Simulation summary

Formula	Symmetry	Case	Method	Remark	E_vac − E_CBM [eV]	experiment
LiBr	-	slab cut parallel to the (11-20) plane, about 8 Å thick, with fluorine in place of the outermost bromine	MS2	-	1.14	-
trigonal Sn2PtSe6	P-31m, No. 162	free-standing 2D crystal, 2L	r2SCAN+rVV10	-	4.74	-
rhombohedral TaSe2H	R3m, No. 160	free-standing 2D crystal, 1-layer	HSE06+D3	-	3.38	-
trigonal BaVAsO6 (11-20) surface	P312, No. 149	7.5 Å thick film	HLE16	-	7.06	-
orthorhombic SnS	Cmc21, No. 36	free-standing 2D crystal, 2L	HISS	-	3.07	SnS (Pnma): electron affinity = 3.65 eV (single crystal, 300 K, XPS and IPES)
Rb2CaSn2Se4	C2/m	(010) surface, 8.3 Å film	r2SCAN	-	2.92	-
Sn2PtS5Se	-	neutral Sn vacancy (next to 6 S) in a sheet, 27-atom cell	LDA	doubtful	4.81	-
monoclinic Pb3SSe2 (010) surface	P21/m, No. 11	6.4 Å thick film	PBEsol	-	4.02	-
monoclinic CrPS3Te	C2/m, No. 12	free-standing 2D crystal, 2L	HISS	-	4.78	-
Na2HgSnSe4	I-4	(100) surface, 6.7 Å film	PBEsol	-	3.84	-
monoclinic Pb4SnSTe4 (010) surface	Cm, No. 8	9.1 Å thick film	PBEsol	-	3.88	-
Ba2Cu2O3	-	slab cut parallel to the (100) plane, ~13 Å thick, indexed on the ordered crystal's axes, outermost Ba replaced by Sr	PBEsol	-	2.27	-